DFT results

r2SCAN molecular dynamics gives the recoil ejection of H from the surface of Si0.5Ge0.5(100), with OH on each dimer's Si and H on its Ge, on alternate sides of the row (kick along the outward normal to the H atom, which has 1 H-Ge bond to the surface and lies 0.64 Å below the highest atom, 1.22 nm² cell at 0 K, one trajectory after a recoil of 3.315 eV) an atomic-sphere magnetic moment of the H at t = 2.26 fs of 0.00 Bohr magnetons, an atomic-sphere magnetic moment of the H at t = 5.22 fs of 0.00 Bohr magnetons, an atomic-sphere magnetic moment of the H at t = 9.55 fs of 0.32 Bohr magnetons and an atomic-sphere magnetic moment of the H at t = 15.58 fs of 0.35 Bohr magnetons.
r2SCAN molecular dynamics predicts that the recoil ejection of H from the surface of Si(100)-(2×1):H surface (initially one H per dimer atom) with HF added at a coverage of 1.7 nm⁻² (T = 0 K, cell area A = 1.18 nm², E_recoil = 3.699 eV, outward and ⊥ surface, outermost H bound to 1 surface Si, single trajectory) has an atomic-sphere magnetic moment of the H at t = 2.14 fs of 0.00 Bohr magnetons, an atomic-sphere magnetic moment of the H at t = 4.97 fs of 0.00 Bohr magnetons, an atomic-sphere magnetic moment of the H at t = 9.26 fs of 0.32 Bohr magnetons and an atomic-sphere magnetic moment of the H at t = 15.42 fs of 0.36 Bohr magnetons.